DFT results

formula & case & method & remark & soft-mode frequency (E ∥ a) [1/cm] & frequency of the soft mode polarized along b [1/cm] & frequency of the c-polarised soft phonon [1/cm] & fraction of the a-axis ionic permittivity due to the soft mode & Δε_soft/ε_ion along b & proportion of the ionic dielectric response along c arising from the soft phonon \\
\hline
SrHfO₃-based perovskite alloy with 1 Ta on the Hf sublattice and 1 N on the O sublattice per 8 formula units & lowest-energy configuration found, zero stress, space group P1, pseudocubic axes with a ≤ b ≤ c & DFT (PBEsol) & the same calculation in r2SCAN+rVV10 missed its lab check; the cell is polar, so this may be a frozen ferroelectric's response & 125 & 190 & 190 & 0.17 & 0.11 & 0.22 \\
KTaO₃ crystallized in a perovskite lattice & P4mm film in (001) orientation, strained -2% along both in-plane directions, a ≤ b in the pseudocubic basis & DFT-LDA & the same calculation in r2SCAN+rVV10 missed its lab check; the cell is polar, so this may be a frozen ferroelectric's response; r2SCAN+rVV10 missed a lab check of how strain shifts anatase's soft mode; the soft mode is very sensitive to the pseudopotentials & 163 & 163 & 180 & 0.61 & 0.61 & 0.13 \\
rutile polymorph of TiO₂ & pseudomorphic (001) layer on SnO₂, SG I4̄, ideal rutile axes a ≤ b & r2SCAN+rVV10 & this method missed its lab check; r2SCAN+rVV10 missed a lab check of how strain shifts anatase's soft mode; undoped rutile TiO2 comes out much too soft & 116 & 116 & 156 & 0.56 & 0.56 & 0.86 \\
rutile-based superlattice of TiO₂ and SiO₂ layered parallel to the (001) plane & cation planes per layer: 3/1, stress: zero, SG Amm2, axes: ideal rutile with a ≤ b & r2SCAN+rVV10 & this method missed its lab check; the cell is polar, so this may be a frozen ferroelectric's response; undoped rutile TiO2 comes out much too soft & 180 & 180 & 150 & 0.34 & 0.34 & 0.58 \\
rock-salt MgO & (111) film at -2% biaxial strain, space group R-3m, pseudocubic axes a ≤ b ≤ c & r2SCAN+rVV10 & this method missed its lab check; r2SCAN+rVV10 missed a lab check of how strain shifts anatase's soft mode & 443 & 443 & 443 & 0.67 & 0.67 & 0.67 \\
anatase TiO₂:Ca,Ta (1 Ca and 2 Ta at Ti sites, 8-formula-unit cell) & space group P1, fully optimized lattice, most stable atomic arrangement found, axes referred to ideal anatase with a ≤ b & DFT-LDA & the same calculation in r2SCAN+rVV10 missed its lab check; the cell is polar, so this may be a frozen ferroelectric's response & 246 & 96 & 270 & 0.18 & 0.30 & 0.15 \\
Ba-doped SrTiO₃ perovskite (1 Ba replacing Sr per 4 f.u.) & Pm phase under (001) epitaxial strain of +3%, referred to pseudocubic axes a ≤ b & DFT-LDA & the same calculation in r2SCAN+rVV10 missed its lab check; for one orientation of the dopants; the cell is polar, so this may be a frozen ferroelectric's response; r2SCAN+rVV10 missed a lab check of how strain shifts anatase's soft mode; omits the quantum motion that keeps real SrTiO3 non-polar & 141 & 76 & 131 & 0.25 & 0.15 & 0.12 \\
Zr-doped SrTiO₃ perovskite (1 Zr replacing Ti per 4 f.u.) & P1 film in (001) orientation, strained +3% along both in-plane directions, a ≤ b in the pseudocubic basis & DFT-LDA & the same calculation in r2SCAN+rVV10 missed its lab check; for one orientation of the dopants; the cell is polar, so this may be a frozen ferroelectric's response; r2SCAN+rVV10 missed a lab check of how strain shifts anatase's soft mode; omits the quantum motion that keeps real SrTiO3 non-polar & 78 & 65 & 41 & 0.18 & 0.20 & 0.17 \\
rutile cell of 24 TiO₂ formula units with 2 Ti replaced with Ga and 1 O atom removed & lowest arrangement found, stress-free, space group Amm2, the ideal rutile cell's axes a ≤ b & DFT (PBEsol) & the same calculation in r2SCAN+rVV10 missed its lab check; its symmetry isn't settled; undoped rutile TiO2 comes out much too soft & 57 & 57 & 7 & 0.23 & 0.23 & 0.72 \\
perovskite SrTiO3 with 3 Ba for Sr in 4 formula units & lowest arrangement found, stress-free, space group Pm, pseudocubic axes a ≤ b ≤ c & DFT-LDA & the same calculation in r2SCAN+rVV10 missed its lab check; a lower form of the perovskite cell exists; the cell is polar, so this may be a frozen ferroelectric's response; omits the quantum motion that keeps real SrTiO3 non-polar & 96 & 95 & 95 & 0.58 & 0.16 & 0.16 \\
rutile cell of 16 TiO₂ formula units with 2 Ti replaced with Al and 1 O atom removed & (101) film with 50% of its lattice mismatch to RuO₂ taken up as strain, most stable arrangement identified, space group P1, axes as in ideal rutile & DFT (PBEsol) & the same calculation in r2SCAN+rVV10 missed its lab check; the rutile cell can't hold a distortion that may lower it; for one orientation of the dopants; the cell is polar, so this may be a frozen ferroelectric's response; r2SCAN+rVV10 missed a lab check of how strain shifts anatase's soft mode; undoped rutile TiO2 comes out much too soft & 75 & 75 & 53 & 0.49 & 0.44 & 0.77 \\
B1 MgO with 1 substitutional Be on the Mg sublattice per 16-formula-unit supercell & (111) film clamped to the lattice of TiN, space group Cm, pseudocubic axes a ≤ b ≤ c & DFT (PBEsol) & the same calculation in r2SCAN+rVV10 missed its lab check; r2SCAN+rVV10 missed a lab check of how strain shifts anatase's soft mode & 372 & 372 & 372 & 0.14 & 0.14 & 0.14 \\
Ruddlesden-Popper Sr2TiO4 & (001) film at +3% biaxial strain, space group Aea2, the ideal Ruddlesden-Popper cell's axes a ≤ b & DFT-LDA & the same calculation in r2SCAN+rVV10 missed its lab check; functionals give different space groups; the cell is polar, so this may be a frozen ferroelectric's response; r2SCAN+rVV10 missed a lab check of how strain shifts anatase's soft mode & 102 & 102 & 223 & 0.46 & 0.46 & 0.31 \\
TiO₂ (structure type: anatase) & film with -0.5% equibiaxial strain in the (101) plane, C2/m symmetry, axes labeled as in undistorted anatase & DFT (PBEsol) & the same calculation in r2SCAN+rVV10 missed its lab check; r2SCAN+rVV10 missed a lab check of how strain shifts anatase's soft mode & 218 & 237 & 330 & 0.83 & 0.78 & 1 \\
RP-type layered perovskite Sr₃Ti₂O₇ & (001) film at -3% biaxial strain, space group Ccce, the ideal Ruddlesden-Popper cell's axes a ≤ b & r2SCAN+rVV10 & this method missed its lab check; r2SCAN+rVV10 missed a lab check of how strain shifts anatase's soft mode & 212 & 212 & 194 & 0.20 & 0.20 & 0.12 \\
rutile polymorph of GeO₂ & stress-free, space group P42/mnm, the ideal rutile cell's axes a ≤ b & r2SCAN+rVV10 & this method missed its lab check & 312 & 312 & 507 & 0.83 & 0.83 & 1 \\
Hf-doped SrTiO₃ perovskite (1 Hf replacing Ti per 4 f.u.) & (001) layer strained to match SrRuO₃ in plane, space group P4, pseudocubic setting with a ≤ b & r2SCAN+rVV10 & this method missed its lab check; functionals give different space groups; for one orientation of the dopants; the cell is polar, so this may be a frozen ferroelectric's response; r2SCAN+rVV10 missed a lab check of how strain shifts anatase's soft mode; omits the quantum motion that keeps real SrTiO3 non-polar & 41 & 41 & 168 & 0.27 & 0.27 & 0.29 \\
aluminum- and fluorine-doped TiO₂ anatase (1 Al in place of titanium and 1 F in place of oxygen in 16 formula units) & minimum-energy configuration among those sampled, fully optimized, Pm symmetry, axes as in undistorted anatase, ordered a ≤ b & DFT-LDA & the same calculation in r2SCAN+rVV10 missed its lab check & 252 & 256 & 335 & 0.33 & 0.42 & 0.10 \\
rutile TiO2 & (101) film strained 25% of the way to the lattice of IrO2, space group P21/c, the ideal rutile cell's axes & r2SCAN+rVV10 & this method missed its lab check; r2SCAN+rVV10 missed a lab check of how strain shifts anatase's soft mode; undoped rutile TiO2 comes out much too soft & 110 & 119 & 110 & 0.44 & 0.98 & 0.59 \\
Ruddlesden-Popper Ca2TiO4 & stress-free, space group Pbca, the ideal Ruddlesden-Popper cell's axes a ≤ b & DFT-LDA & the same calculation in r2SCAN+rVV10 missed its lab check & 124 & 124 & 271 & 0.25 & 0.25 & 0.13 \\
Ruddlesden-Popper Sr₂TiO₄ supercell (4 f.u.) containing 2 La and 2 Na on the Sr sublattice & lowest arrangement found, stress-free, space group Cmm2, the ideal Ruddlesden-Popper cell's axes a ≤ b & r2SCAN+rVV10 & this method missed its lab check; the cell is polar, so this may be a frozen ferroelectric's response & 134 & 141 & 144 & 0.14 & 0.13 & 0.13 \\
NdAlO₃ crystallized in a perovskite lattice & R3̄c, cell relaxed at zero pressure, pseudocubic frame with a ≤ b ≤ c & r2SCAN+rVV10 & this method missed its lab check; functionals give different space groups & 158 & 158 & 158 & 0.38 & 0.37 & 0.37 \\
rutile-structured TiO₂ with Ti-site Hf substitution (1 in 8 f.u.) & film orientation: (101), in-plane lattice: clamped to IrO₂, space group: P1̄, axes: ideal rutile cell & DFT (PBEsol) & the same calculation in r2SCAN+rVV10 missed its lab check; for one orientation of the dopants; r2SCAN+rVV10 missed a lab check of how strain shifts anatase's soft mode; undoped rutile TiO2 comes out much too soft & 45 & 45 & 45 & 0.48 & 0.32 & 0.34 \\
coherent, periodic multilayer of rock-salt-type MgO and BeO with layers parallel to (001) & 4 and 2 cation planes in turn, stress-free, space group Pmn21, pseudocubic axes a ≤ b & r2SCAN+rVV10 & this method missed its lab check; the rock-salt cell is probably only metastable & 380 & 380 & 266 & 0.25 & 0.25 & 0.18 \\